| Compound | System | Method | Remark | Transition level above valence band of 4H-SiC (0/-1) [eV] |
|---|---|---|---|---|
| H interstitial near the SiO2/4H-SiC(11-20) interface | host a-SiO2, depth from interface 1: 2.2 Å, bonded neighbors: 1 O at q = +1, 1 O at q = -1 | HISS | one site in one model; a metastable level in HSE06; the defect moves or rebonds away from this site; the H stays a proton, with its electrons on the stack's own atoms; its depth differs with its charge; the same calculation in HSE06 missed its lab check | 2.43 |